Computed values

HSE06 gives cesium bismuth fluoride (CsBi$_{2}$F$_{7}$) (R$\bar{3}$m) a computed E$_{gap}$ of 5.91 eV.